Calculated properties

HSE06 predicts that an N vacancy near the interface of SiO2 on polar GaN surfaces (5.9 Å deep in GaN from interface 2, the N-polar (000-1) face of GaN in contact with SiO2, 4-fold Ga coordinated) (remark: one site in one model) has a net spin magnetic moment in charge state -1 of 0.00 μB and a shortest Ga···Ga separation across the vacancy, charge state -1 of 2.63 Å.
r2SCAN+rVV10//rev-vdW-DF2 gives H* on Al-terminated RuAl(100) with F preadsorbed at a coverage of 13.0 nm⁻² (1.07 nm² of surface per periodic cell) (remark: the same calculation in rev-vdW-DF2 missed its lab check on clean surfaces; the surface itself rearranges) a ΔE_form, H2(g) reference of -0.54 eV and an adsorption energy difference from the bare surface (positive if weaker) of -0.44 eV.
DD-r2SCAN predicts that interstitial Zn in zinc-blende SiGe in F-43m (an ordered alloy, net spin 1 μB at charge +1 and 0 μB at charge 0) (remark: such values missed their lab check) has a 0 K emission peak width (FWHM) for capture of a CBM electron by the +1 charge state of 0.05 eV and a PL band width W(0 K) for hole capture by the 0 state of 0.05 eV.
PBEsol ΔSCF on r2SCAN+rVV10 geometries predicts that a surface Si atom (bonded to 3 O, and to S of the adsorbate; 1.8 Å below the adsorbate-free surface's top heavy atom) beside the adsorbed product of the step OH* + EtSH → SEt* + H2O on α-cristobalite SiO2(101) with 4.9 single silanols per nm² (coverage 0.61 per nm²) (remark: its lab check passed, but had no case like this; the product may have lower forms) has a Si 2p3/2 binding energy (referenced to the vacuum level of the adsorbate-free surface, calibrated to one measured line) of 108.14 eV and a Si 2p3/2 relative binding energy (substrate line set to zero) of -0.26 eV.
r2SCAN+rVV10 predicts that tetrakis(tert-butoxo)hafnium adsorbed on a full inhibitor layer of bis(dimethylamino)dimethylsilane (bound by SiMe2(NMe2)2 + H* → SiC4H12N* + C2H7N; 1.7 per nm²), less one molecule per cell, on amorphous HfO2 film surface with an areal OH density of 6.7/nm² (cell footprint 1.19 nm²) (remark: crowded by its periodic images; one patch of a glass that a learned potential made) has a nearest-neighbor distance from the molecule's H to surface Hf of 3.03 Å, a Hf height of the precursor above the pristine layer's top heavy atom of -0.4 Å and a net Bader charge of the adsorbed molecule of -0.01 e.
ωB97M-V//r2SCAN+rVV10 gives the reaction O-H* + Mo(NtBu)2(NMe2)2 → O-Mo(NtBu)2(NMe2)* + HNMe2 (Mo(NtBu)2(NMe2)2 = bis(tert-butylimido)bis(dimethylamido)molybdenum) at a full inhibitor layer of bis(dimethylamino)dimethylsilane (bound by SiMe2(NMe2)2 + H* → SiC4H12N* + C2H7N; 1.8 per nm²), less one molecule per cell, on amorphous Al2O3 film surface with an areal OH density of 7.2/nm² (cell footprint 1.11 nm²) (remark: not checked against measurements; one patch of a glass that a learned potential made; the slab has a lower form) an E(adsorbed products) − E(separated reactants) of -1.89 eV and a ΔE_r for non-interacting reactants going to non-interacting products of -1.60 eV.
r2SCAN gives In,Nb co-doped antipolar orthorhombic Pbca ZrO2 with 6.25% In and 6.25% Nb on the cation sites (σ = 0, single SQS configuration, Zr28In2Nb2O64) (remark: not checked against measurements) a calculated energy band gap (counting any defect levels) of 3.63 eV.
HSE06 predicts that V_N defect in the interface region of Al2O3 on GaN(0001) (6.1 Å deep in GaN from interface 2, the N-polar (000-1) face of GaN in contact with Al2O3, 4-fold Ga coordinated) (remark: one site in one model; shallow levels aren't counted) has a preferred charge state in the p-type limit (Fermi level at the GaN VBM) of 3 e and a thermodynamically stable charge state at E_F = E_CBM in GaN of -1 e.
RPBE ΔSCF on r2SCAN+rVV10 geometries predicts that an F atom (in C4HF5, which has no bond to the surface; bonded to C; F-C 1.32 Å; one of 4 alike) of reacted hexafluorobutadiene (split into C4HF5 (with H from the slab, with no bond to the surface) and HF (with H from the slab, with no bond to the surface)) on fully oxygen-covered TiN(111), with the O adatoms extending the N sublattice and a third of them carrying H (1.08 nm⁻² coverage) (remark: its lab check passed, but had no case like this; an idealized termination; other products may be lower) has a F 1s binding energy (referenced to the Fermi level, calibrated to one measured line) of 687.60 eV.
r2SCAN+rVV10 predicts that atomic O on NH2/NH-covered β-Si3N4(0001) (6.0 and 6.0 per square nanometre, respectively) (adsorbate density 0.67 nm^-2) (remark: at best metastable, as a reacted form is lower in r2SCAN+rVV10) has an adsorption-induced deformation energy of the surface of 0.51 eV, an interaction energy between the distorted adsorbate and distorted surface of -2.86 eV, a nonlocal vdW term of the adsorption energy of -0.09 eV, a ΔZPVE upon adsorption of 0.08 eV and a highest normal-mode wavenumber of the adsorbate in the harmonic approximation of 1006 cm^-1.
r2SCAN gives platinum silicide in Pnma (remark: not checked against measurements) a bulk ballistic G/A along [001] (T = 300 K) of 0.391 ×10¹⁵ S/m².
scalar-relativistic MP2 gives the Rb–Re pair (neutral atoms, isolated) (lowest electronic state found, unrestricted calculation) (remark: less sure, as one determinant describes the pair poorly; unlike r2SCAN's) a net number of unpaired electrons at 2.8 Å of 6 and a net number of unpaired electrons at 3 Å of 6.
harmonic transition-state theory on RPBE//rev-vdW-DF2 gives the reaction Ir(hfac)(CO)* → Ir(hfac)* + CO* on Ir(211) (hfac: hexafluoroacetylacetonate) a base-10 logarithm of the forward reaction rate constant in s⁻¹ at 200 °C of 13.0, a base-10 logarithm of the forward reaction rate constant in s⁻¹ at 300 °C of 13.1, a base-10 logarithm of the forward reaction rate constant in s⁻¹ at 400 °C of 13.1 and a log10 of the reverse reaction rate per site in s⁻¹ at unit coverages and 300 °C of 6.6.
ωB97M-V//ωB97X-D3(BJ) predicts that the dissociation of gaseous BCl2⁺ into BCl and Cl⁺ (remark: not checked against measurements) has a ΔE_diss(0 K) of 9.16 eV.
r2SCAN+rVV10 with HSE06 band edges gives P on Se's site in wurtzite CdSe in P63mc (with the pure elements as reservoirs) (remark: not checked against measurements) a formation energy for E_F in the middle of the band gap of 2.16 eV and an equilibrium charge state for a mid-gap Fermi level of -1 e.
rev-vdW-DF2 gives Si2H6(a) → SiH3SiH2(a) + H(a) on the Mo(110) surface with a preadsorbed fluorine density of 7.1 atoms/nm² (1.12 nm² of surface per periodic cell) (remark: not checked against measurements; the layer rearranges into a higher form than its reference, and a lower one may exist; an adsorbate has partly split; an adsorbed state may be short-lived; it may split as it lands) a reaction energy for separately adsorbed reactants and products of -1.14 eV.
PBE0-D3(BJ)//ωB97X-D3(BJ) gives gaseous MoBr(CO)2⁻ (triplet, anion of: bromodicarbonylmolybdenum) (remark: the singlet is spin-contaminated, so the true gap may differ much) a relative electronic energy of the singlet (triplet = 0) of 0.19 eV.
HSE06 gives a vacancy of In next to a vacancy of P in zinc-blende InP in F-43m (charge -1, spin 1/2, about C3v symmetry, nucleus: P with 4 In at 2.56 Å, 6.32 Å from the atom with the most spin, mean of 6 alike) (remark: this charge is never the stable one; the isotropic part lacks core polarization) a ³¹P Fermi contact hyperfine constant of 11.3 MHz and a ³¹P anisotropic hyperfine coupling constant b (A∥ = a + 2b) of 1.94 MHz.
PBEsol (partly with r2SCAN force constants) + T-matrix and Boltzmann transport predicts that the In vacancy in c-indium oxide (In(S6) site, q = -3, without phonon-carrier scattering) (remark: the same calculation in r2SCAN missed its lab check on dopants that give free carriers; the defect's scattering is probably a little low; rough, as it's largely extrapolated to long waves; a lower structure may have been missed; this charge state may not be the stable one) has a 300 K lattice thermal conductivity at a defect density of 1E21 cm-3 of 4.05 W/(m·K).
transition-state theory on ωB97M(2)//PBE0-D3(BJ) gives the gas-phase reaction TaO(NMe2)3 → Ta(O)H(NMe2)2 + MeN=CH2 (remark: not checked against measurements) a log10 of the first-order rate coefficient at the high-pressure limit, in s⁻¹, at 200 °C of -8.4, a log10 of the first-order rate coefficient at the high-pressure limit, in s⁻¹, at 300 °C of -4.6 and a log10 of the first-order rate coefficient at the high-pressure limit, in s⁻¹, at 400 °C of -1.9.
B2GP-PLYP-D3(BJ)//ωB97X-D3(BJ) predicts that the gas-phase ion-pair formation e⁻ + Al(iBu) → Al⁺ + iBu⁻ + e⁻ (remark: not checked against measurements) has a thermochemical threshold E_th(0 K) of 8.65 eV.
r2SCAN+rVV10 predicts that the etch step (*Si)2(*SiF)SiF + H2O(g) → (*Si)2SiF(OH) + *SiHF (H2O breaking the Si-Si dimer bond) on Si(100)-2×1 with the dangling bond of every dimer atom saturated by one F (computational cell spanning 1.18 nm² in the surface plane) (remark: not checked against measurements) has an adsorption energy of the pre-reaction complex (negative if exothermic) of -0.53 eV and a product energy relative to the separated reactants of -1.37 eV.
r2SCAN + harmonic transition-state theory predicts that oxygen vacancy near the a-HfO2/a-In3GaZn2O8 interface (1.4 Å into the amorphous HfO2 from interface 2, total charge +1, reaction: H in the O vacancy → the vacancy + H on a nearby anion) (remark: one path at one site in one model; only H's modes are counted; no tunnelling; not checked against measurements) has a KIE (k_H/k_D) of the forward reaction at 125 °C of 2.0, a KIE (k_H/k_D) of the forward reaction at 400 °C of 1.6, a hydrogen-to-deuterium isotope effect on the backward reaction rate at 125 °C of 4.9 and a hydrogen-to-deuterium isotope effect on the backward reaction rate at 400 °C of 2.6.
r2SCAN predicts that cleavage through a sheet of Mn on Cu sites in the (111) plane of Cu in Fm-3m (4.52 Mn per nm² or 1 per 4 primitive cells of the plane, neutral cell, cut between atomic planes 2.06 Å apart, with Mn on the relaxed surface after cleaving) has a net Bader charge of manganese of 0.66 e, a shortest manganese-copper distance of 2.542 Å, a height h_Mn above the highest host surface atom of 0.28 Å and a magnetic moment on the Mn atom of 4.03 μB.
r2SCAN+rVV10//rev-vdW-DF2 gives scandium monochloride in R-3m (remark: open d shells are described poorly without a U; only collinear orders in a small cell were searched) a net magnetic moment per f.u. of 0.84 μB and a maximum magnetic moment on an individual atom of 0.78 μB.
rev-vdW-DF2 gives an adlayer of chd on Ru/Si-terminated CsCl-type RuSi(110) (0.97 nm² cell, chd: 1,3-cyclohexadiene) (remark: not checked against measurements) a mean adsorption energy per adsorbate at 1.0 per nm² (negative values mean binding) of -1.53 eV, a mean adsorption energy per adsorbate at 2.1 per nm² (negative values mean binding) of -1.38 eV and a mean adsorption energy per adsorbate at 3.1 per nm² (negative values mean binding) of -0.86 eV.
r2SCAN+rVV10//rev-vdW-DF2 predicts that PO adsorbed on the Si-terminated NbSi2(10-12) surface (remark: the same calculation in rev-vdW-DF2 missed its lab check; some starts fell apart, so it may be short-lived) has an E_f [H2O(g)/PH3(g)/H2(g) reference] of -1.20 eV.
r2SCAN+rVV10 gives tetragonal (P42/nmc) ZrO2 with uncompensated vacancies on 3.12% of the O sites (clamped to the polar phase's (111) plane at +2% biaxial strain, in its own lowest orientation, Zr32O62 cell) a crystallographic density of 5.946 g cm⁻³ and an effective phonon frequency of the polar modes of 175 cm^-1.
rev-vdW-DF2 predicts that CNH2* → CNH* + H* on the Si-terminated tetragonal WSi2(112) surface (remark: this method missed its lab check; the surface itself rearranges) has a reaction barrier measured from the adsorbed reactant of 1.03 eV.
r2SCAN ΔSCF on r2SCAN+rVV10 geometries gives an O atom (bonded to C and Si, and to Ga of the surface) of intact adsorbed Si(OEt)4 on am-InGaZnO4 with a surface OH concentration of 6.9 per nm² (0.86 nm⁻² coverage) (remark: its lab check passed, but had no case like this; one small patch, and a learned potential made the glass; the surface is metastable, as it has a lower form; partly dissociated, with a bond stretched by over 18%; a bond of the surface opens) an O 1s binding energy (referenced to the vacuum level of the adsorbate-free surface, calibrated to one measured line) of 536.53 eV, an O 1s relative binding energy (substrate line set to zero) of 1.98 eV, an initial-state contribution to the O 1s core-level shift relative to the substrate peak of 0.82 eV and a final-state relaxation term in BE(O 1s) − BE(substrate O 1s) of 1.16 eV.
r2SCAN gives a chlorine substitutional on aluminum in zirconium trialuminide in I4/mmm (Al on 4d in the ideal crystal, tetragonal D0_23 polymorph) a relaxation volume in a 200-site supercell of 7.3 Å^3, a nearest defect atom–Al distance of 2.72 Å, a displacement of the Cl defect atom from its site center of 0.47 Å and a Q_Bader(Cl), defect atom of -0.96 e.
ωB97X-D3(BJ) predicts that the gas-phase reaction Al(CH3CH(CH3)O)(CH3)2 + cyclo[CH2SiH2CH2SiH2] → Al(CH2SiH2CH2SiH2CH3)(CH3CH(CH3)O)(CH3) (second reactant: a molecular model of a carbosilane ring of two Si; surface modeled: a low-k organosilicate) (remark: the new group bends back onto the metal, which a surface may not allow) has an Al···C separation in the product after cleavage of this bond of 3.89 Å, a Mayer bond index for the cleaved Al-C bond in the product of 0.00, a length of the new aluminum–carbon bond in the reaction product of 1.95 Å, a Mayer bond order (MBO) of the newly formed Al–C bond in the product of 0.99, a length of the new silicon–carbon bond in the reaction product of 1.86 Å and a Mayer bond order (MBO) of the newly formed Si–C bond in the product of 1.16.